C20H30MnN16O4S2 (P-1); r2SCAN+rVV10; total magnetic moment per atom: 0.1 Bohr magnetons per atom
KLi2RhF6 (C2/c); r2SCAN shifted to the HSE06 gap; long-wavelength refractive index: 1.51; optical permittivity ε_opt: 2.29; refractive index at 589 nm: 1.52; Δn (long-wavelength limit): 0.042; birefringence at 589 nm: 0.046; ν_d: 56
Y2RuRhAl (Imm2); DFT-r2SCAN; avg. Bader charge (Y): 1.61 e; avg. Bader charge (Ru): -2.32 e; avg. Bader charge (Rh): -2.17 e; avg. Bader charge (Al): 1.28 e
Pa2OBr8 (Immm); r2SCAN+rVV10; ΔH_f: -1.8 eV per atom
La9Co2Sn3 (P-3m1); DFT-r2SCAN; ΔH_f: -0.5 eV per atom
Ta4Co2N (Fd-3m); DFT-r2SCAN; rigidity modulus: 121 GPa; Young modulus: 314 GPa; Poisson ratio: 0.30; crystal density: 14.7 g/cm3; bulk modulus: 261 GPa; universal anisotropic index: 0.02
BaCrS2 (P4/nmm); DFT-HSE06; m_h* (DOS): 1.7 m₀; 300 K effective density of valence-band states N_V: 5.7e+19 per cm³
Cu2IBr3 (Pm); r2SCAN+rVV10; total magnetic moment per atom: 0.0 Bohr magnetons per atom
Zr2PtGa2 (C2/m); DFT-r2SCAN; real part of the relative permittivity at 633 nm: 1.1; imaginary permittivity ε″ at 633 nm: 18
Ti2VAg (P4/mmm); DFT-r2SCAN; rigidity modulus: 35.3 GPa; Young modulus: 95.9 GPa; Poisson ratio: 0.36; crystal density: 6.46 g/cm3; bulk modulus: 114 GPa; universal anisotropic index: 1.8
UVP (Pnma); DFT-r2SCAN; V_zz(V): 2.31 ×10²¹ V/m²; EFG asymmetry parameter η at the V site: 0.68; modulus of the vanadium nuclear quadrupole coupling e²Qq/h: 2.91 MHz; position of the highest-frequency peak in the vanadium NQR spectrum: 0.592 MHz; V_zz(P): 0.91 ×10²¹ V/m²; EFG asymmetry parameter η at the P site: 0.38
ScZrCo (Cm); DFT-r2SCAN; magnetisation μ_0M: 0.001 T; DOS spin polarization at E_F: -5 %
Y6Sb2AsSe3 (C2/m); r2SCAN+rVV10; DOS at the Fermi level: 0.34 per eV per atom
high-pressure Ama2 lithium borohydride; r2SCAN shifted to the HSE06 gap; long-wavelength refractive index: 1.57; optical permittivity ε_opt: 2.47; refractive index at 589 nm: 1.59; Δn (long-wavelength limit): 0.003; birefringence at 589 nm: 0.003; ν_d: 48
La4Pt7 (C222); DFT-r2SCAN; λ_dip (reflectance): 620 nm; R_min at the reflectivity dip: 41 %
Y5Rh2Te2 (Cmce); r2SCAN+rVV10; magnetisation μ_0M: 0.050 T; DOS spin polarization at E_F: 18 %